Calculated properties

At the AM05 level, Pb substituting for Si in FeSi in Pm-3m (1 in 16) (remark: doubtful: the average over energy may be far from the value at the Fermi level itself, and can even change the other way) shows a density of states within about 0.4 eV of the Fermi level of 0.549 states/eV per atom.
At the r2SCAN+D3(BJ) level, a Br_S center (site 2 of 3) in monoclinic Ta2PdS6 (tantalum palladium sulfide) in C2/m (1 of 18 replaced) shows a density of states within about 0.4 eV of the Fermi level of 0.158 states/eV per atom.